Simulation summary

DFT-r2SCAN predicts that Zr23O4N28 [C2/m] has a volume of 13.8 Å³/atom.